rSCAN gives a substitutional phosphorus impurity (PC) in a sheet of C (carbon) (3.12% P) an ionization energy of 4.64 eV.

PBEsol gives the (110) ScTaFe2 surface (Fm-3m) (6.4 Å film) (remark: doubtful) a mean nearest-neighbour distance of 2.531 Å, a z_max − z_min of the slab's atomic positions of 4.789 Å and a minimum distance between any two atoms of 2.460 Å.

r2SCAN gives InGa3As2Sb2 (P3m1) an enthalpy of formation of -0.25 eV/atom.

LDA gives a substitutional phosphorus impurity (PSn) in gray tin (elemental tin) (1 in 32) (remark: doubtful) an average DOS within approximately ±0.4 eV of the Fermi level of 0.132 states/eV per atom.

PBE gives sulfur at the nitrogen position (SN) in HfN (hafnium(III) nitride) (P63/mmc) (under -3% of biaxial strain in the (0001) plane, 1 in 18) a substitutional energy of 3.42 eV.

LDA predicts that MnFeNi (P3m1) (remark: doubtful: it includes the strain energy of another functional's geometry) has an enthalpy of formation of -0.02 eV/atom.

r2SCAN+rVV10 gives the (110) VNbO4 surface (I41md) (9.4 Å film) an ionization energy of 5.68 eV.

PBEsol predicts that Ru2CoRh3 (P3m1) (remark: doubtful: the cell and its end members may not have kept one structure) has a mixing enthalpy with respect to P-3m1 RuCo2 and P-3m1 RuRh2 of 12.87 meV/atom.